First-principles data

(010) Cs$_2$OsO$_2$F$_4$ surface [C2/m, no. 12], 9.5 Å thin film by DFT (PBEsol) → surface energy σ 0.3 J/m²
CdHgGeSiP$_4$ [I$\bar{4}$, no. 82] by GW (G0W0 from HSE06) → theoretical electronic band gap 2.0 eV
Si$_4$C [Imm2, no. 44], neutral Si vacancy (site 3 of 5), 30-atom simulation cell by DFT (PBEsol) → density of states within about 0.4 eV of the Fermi energy 0.110 states/eV per atom
Ti-Mo-Pt compound Ti$_3$Mo$_2$Pt [P4/mmm, no. 123], (110)-oriented surface, 8.9 Å thin film by HISS (remark: doubtful: it includes the strain energy of another functional's geometry) → surface energy σ 2.4 J/m²